DFT results

crystal  case  method  remark  result
amorphous SiC:H dielectric whose H atomic fraction is 42% (represented by Si₄₀C₄₄H₆₀)  reaction Si-C + CH3OH → Si-OCH3 + H-C of one molecule with one Si-C bond, site picked for a low product: 1.89 Å bond, attacked Si coordinated by 4 C, leaving C coordinated by 1 H and 3 Si at 84°, 113°, 116° to the bond  PBE0-D3(BJ) on r2SCAN+rVV10 geometries  the glass is a bond-switching model  calculated gap of the cell at Γ (before the molecule comes) 4.57 eV; calculated gap of the cell at Γ (with the molecule beside it, before it reacts) 4.54 eV; calculated gap of the cell at Γ (at the transition state) 4.39 eV; calculated gap of the cell at Γ (in the product) 4.62 eV
WO₃ glass  reaction W-O + HBr → W-Br + H-O of one molecule with one W-O bond, attack at the W of one WO5 unit, 1.76 Å bond picked for low final-state energy, leaving O shared by 2 W with a bridging angle of 126°  PBE0-D3(BJ) on r2SCAN+rVV10 geometries  a learned potential made the glass; its cells are open ones, with large voids; the molecule splits at another bond first  calculated gap of the cell at Γ (in the product) 3.51 eV
Si₅₂N₅₆H₁₆ model of Si-rich a-SiN:H with 13% hydrogen content  reaction Si-H + HBr → Si-Br + H2 of one molecule with one Si-H bond, at one 1.5 Å bond picked for a low transition state and for a low product, with the attacked Si bonded to 1 H, 2 N and 1 Si, and the leaving H to 1 Si  r2SCAN+rVV10  the glass is a bond-switching model  calculated gap of the cell at Γ (before the molecule comes) 2.65 eV; calculated gap of the cell at Γ (with the molecule beside it, before it reacts) 2.65 eV; calculated gap of the cell at Γ (at the transition state) 2.44 eV; calculated gap of the cell at Γ (in the product) 2.64 eV
amorphous SiOCN with 11% H (modelled as Si40O40N18C10H14)  reaction Si-N + H2S → Si-SH + H-N of one molecule with one Si-N bond, at one 1.81 Å bond picked as typical, with the attacked Si bonded to 2 O and 2 N, and the leaving N to 3 Si at angles of 106° and 127° to the bond  r2SCAN+rVV10  the glass is a bond-switching model  calculated gap of the cell at Γ (before the molecule comes) 4.89 eV; calculated gap of the cell at Γ (with the molecule beside it, before it reacts) 4.72 eV; calculated gap of the cell at Γ (at the transition state) 3.76 eV; calculated gap of the cell at Γ (in the product) 4.72 eV
non-crystalline sp² BN  reaction B-N + HCl → B-Cl + H-N of one molecule with one B-N bond, single typical site: bond length 1.44 Å, B under attack with 3 N neighbors, departing N with 3 B neighbors and angles to the bond of 110° and 119°  PBE0-D3(BJ) on r2SCAN+rVV10 geometries  the glass is a bond-switching model; the highest of 2 saddles; a higher saddle may lie on the way  calculated gap of the cell at Γ (at the transition state) 4.06 eV
Nb₂O₅ glass  reaction Nb-O + HCl → Nb-Cl + H-O of one molecule with one Nb-O bond, site selected as typical, Nb–O distance 1.94 Å, first shell of 7 O for the attacked Nb and 2 Nb for the leaving O, Nb–O–Nb = 166°  PBE0-D3(BJ) on r2SCAN+rVV10 geometries  a learned potential made the glass  calculated gap of the cell at Γ (before the molecule comes) 4.86 eV
amorphous InGaZnO4  reaction Zn-O + H2 → Zn-H + H-O of one molecule with one Zn-O bond, at one 1.97 Å bond picked for a low transition state, with the attacked Zn bonded to 4 O, and the leaving O to 2 Zn and 2 In at angles of 84°, 113° and 166° to the bond  PBE0-D3(BJ) on r2SCAN+rVV10 geometries  a learned potential made the glass  calculated gap of the cell at Γ (before the molecule comes) 3.34 eV; calculated gap of the cell at Γ (with the molecule beside it, before it reacts) 3.40 eV
ZrSiO₄ glass  reaction Si-O + H2 → Si-H + H-O of one molecule with one Si-O bond, at a 1.65 Å scissile bond chosen as representative, where the attacked silicon has 4 O ligands and the leaving oxygen binds 1 Si and 2 Zr at 98° and 139° to the bond  r2SCAN+rVV10  a learned potential made the glass  calculated gap of the cell at Γ (before the molecule comes) 4.34 eV; calculated gap of the cell at Γ (with the molecule beside it, before it reacts) 4.37 eV
amorphous SiOₓ with x = 1.75 (modelled as Si40O70)  reaction Si-Si + HCl → Si-Cl + H-Si of one molecule with one Si-Si bond, at one 2.38 Å bond picked as typical, with the attacked Si bonded to 3 O and 1 Si, and the leaving Si to 3 O and 1 Si at angles of 107°, 108° and 118° to the bond  PBE0-D3(BJ) on r2SCAN+rVV10 geometries  the glass is a bond-switching model  calculated gap of the cell at Γ (before the molecule comes) 6.54 eV; calculated gap of the cell at Γ (with the molecule beside it, before it reacts) 6.49 eV; calculated gap of the cell at Γ (at the transition state) 5.70 eV; calculated gap of the cell at Γ (in the product) 6.57 eV
La₂O₃ glass  reaction La-O + CH3OH → La-OCH3 + H-O of one molecule with one La-O bond, for a single typical 2.41 Å bond, target La 6-fold coordinated by O, leaving O 4-fold by La at 95°, 98° and 110° to the bond  PBE0-D3(BJ) on r2SCAN+rVV10 geometries  a learned potential made the glass; the molecule falls apart with no barrier; the attacked bond doesn't fully break; the search may have missed a lower form  calculated gap of the cell at Γ (in the product) 5.67 eV
organosilicate glass (SiCOH) with one methyl group to three Si (modelled as Si30C10O55H30)  reaction Si-CH3 + CH3OH → Si-OCH3 + CH4 of one molecule with one Si-CH3 bond, at one 1.83 Å bond picked for a low product, with the attacked Si bonded to 3 O and 1 C, and the leaving C to 3 H and 1 Si at angles of 110°, 111° and 112° to the bond  PBE0-D3(BJ) on r2SCAN+rVV10 geometries  the glass is a bond-switching model  calculated gap of the cell at Γ (before the molecule comes) 8.00 eV; calculated gap of the cell at Γ (with the molecule beside it, before it reacts) 6.99 eV; calculated gap of the cell at Γ (at the transition state) 6.88 eV; calculated gap of the cell at Γ (in the product) 7.60 eV
As₂Se₃ glass  reaction As-As + HCl → As-Cl + H-As of one molecule with one As-As bond, one 2.55 Å As–As bond picked for a low transition state, attacked As bonded to 2 Se and 1 As, leaving As bonded to 1 Se and 2 As at 85° and 101° to the bond  PBE0-D3(BJ) on r2SCAN+rVV10 geometries  a learned potential made the glass; the highest of 2 saddles; a higher saddle may lie on the way  calculated gap of the cell at Γ (at the transition state) 2.30 eV